Q: What does PET-OMat-S (machine-learned potential) give for Cd₄HgS₄Te (space group Imm2) (biaxially strained by +2% in the (001) plane)?
A: The energy difference ΔE with respect to the unstrained lattice is 3.028 meV atom⁻¹ and the ⟨σ_∥⟩ (tension positive) is 0.863 GPa.

Task: estimate the r2SCAN meta-GGA result for Sn2Si2Ge3C (space group Cmm2).
Answer: ΔH_f 0.33 eV atom⁻¹

Task: estimate the HSE06 hybrid DFT result for BaPO3 (space group Fm-3m) (remark: without LO-TO splitting).
Answer: highest optical phonon frequency at Γ 655 1/cm

Task: estimate the EV93 result for Cs2SiAsP (space group Ima2).
Answer: effective mass of electrons 0.63 m_e

Q: What does DD-RSH-CAM give for Sr₂ScBiO₆ (space group R3̄)?
A: The calculated band gap E_g is 5.01 eV.

Task: estimate the SevenNet-l3i5 (machine-learned potential) result for Bi₄As₂SeS₃ (space group Cm).
Answer: mean atomic volume 27.8 Å³ per atom

Q: What does HISS give for Y₆SnGeC₂ (space group Fm3̄m)?
A: The bulk modulus B is 91 GPa.

Q: What does BEEF-vdW give for AlInSSe₂ (space group Cc)?
A: The hole eff. mass (directional harmonic avg.) is 0.869 m_e, the Hill shear modulus is 15.16 GPa, the Hill Young's modulus E_H is 37.02 GPa, the maximum zone-centre phonon frequency ω_max of the modelled cell is 474.2 1/cm, the ΔE_mix vs. Cc Al₂SSe₂ and Cc In₂SSe₂ is 3.338 meV atom⁻¹ and the Poisson's ratio ν_H in the Hill approximation is 0.221.